First-principles data

When C on Si's site next to Hf on Si's site in α-quartz SiO2 [P3221] (charge 0, C1 symmetry, local vibrational mode: the 4th highest of 5, in a phonon gap) is calculated with r2SCAN (remark: the structure may be metastable in r2SCAN), the fractional contribution of the defect's carbon atom to the kinetic energy of the mode is 0.26, the modal KE fraction (O neighbour, 1.39 Å from defect C) is 0.21, the mode kinetic energy fraction on the top contributor of 3 nearby Si atoms is 0.15, the modal KE fraction (O neighbour, 1.40 Å from defect C) is 0.12, the modal KE fraction (O neighbour, 1.42 Å from defect C) is 0.09 and the mode kinetic energy fraction on the 2nd-largest contributor of 3 nearby Si atoms is 0.05.
We ran r2SCAN on Li_i-B_Si in diamond cubic silicon (charge 0, C3v symmetry, local vibrational mode: the 2nd highest of 2, 2-fold degenerate) and found that its fractional contribution of the defect's boron atom to the kinetic energy of the mode is 0.72, its squared amplitude of the normalized mass-weighted eigenvector on a Si atom 2.14 Å from the defect B, largest of 3 such values is 0.07, its squared amplitude of the normalized mass-weighted eigenvector on a Si atom 2.14 Å from the defect B, 2nd largest of 3 such values is 0.07 and its squared amplitude of the normalised mass-weighted eigenvector on a Si atom 2.14 Å from the defect B, 3rd largest of 3 such values is 0.07.
When H_i-F_i in baddeleyite-type hafnium oxide (charge +1, C1 symmetry, local vibrational mode: the 3rd highest of 3, a bend or wag of H across its bond to O) is calculated with r2SCAN (remark: may lie within the host's longitudinal optical band), the fractional contribution of the defect's hydrogen atom to the kinetic energy of the mode is 0.83 and the modal KE fraction (O neighbour, 0.97 Å from defect H) is 0.05.
When N_i-N_i in wurtzite gallium nitride [P63mc] (charge +2, Cs symmetry, local vibrational mode: the 5th highest of 8 found about its light atoms, in a phonon gap) is calculated with r2SCAN (remark: the defect has a further local mode, which wasn't calculated), the kinetic energy fraction of the mode localized on a Ga neighbor at 1.93 Å from the defect N is 0.03.
When C_i-B_Si in 4H-silicon carbide (4H polytype, charge 0, Cs symmetry, local vibrational mode: the highest of 5, shared by the defect's B and C) is calculated with r2SCAN, the fractional contribution of the defect's carbon atom to the kinetic energy of the mode is 0.52, the fractional contribution of the defect's boron atom to the kinetic energy of the mode is 0.47 and the polar angle θ of the displacement relative to c (defect C) is 53 deg.
We ran r2SCAN on H_i-Ga_Hf in ordered Hf0.5Zr0.5O2 [Pc] (polar orthorhombic phase, Hf and Zr in alternate (001) planes, charge -2, C1 symmetry, local vibrational mode: the highest of 3) (remark: the structure may be metastable in r2SCAN) and found that its fractional contribution of the defect's hydrogen atom to the kinetic energy of the mode is 0.98.
We ran r2SCAN on H_i-Ti_Si in β-silicon nitride (charge -1, Cs symmetry, local vibrational mode: the highest of 8, mainly a stretch of Ti-H) and found that its fractional contribution of the defect's hydrogen atom to the kinetic energy of the mode is 0.96 and its polar angle θ of the displacement relative to c (defect H) is 85 deg.
We ran r2SCAN on H_i-Si_As in zincblende gallium arsenide [F-43m] (charge 0, nearly C3v symmetry, local vibrational mode: the 5th highest of 6, a bend or wag of H across its bonds to Si and Ga) and found that its fractional contribution of the defect's hydrogen atom to the kinetic energy of the mode is 0.59, its kinetic energy fraction of the mode localized on a Ga neighbor at 1.70 Å from the defect H is 0.11, its normalised kinetic energy distribution (KED) weight of the As atom contributing more to the mode out of 2 nearby is 0.07, its fractional contribution of a nearby arsenic atom to the kinetic energy of the mode (lesser of 2 such contributions) is 0.07, its mode KE fraction on one Ga at 2.37 Å from defect Si (higher of 2 values) is 0.05 and its mode KE fraction on one Ga at 2.37 Å from defect Si (lower of 2 values) is 0.04.